DFT results

Compound  Case  Method  Ionization potential [eV]
tungsten ditelluride  two-dimensional crystal  PBE  4.68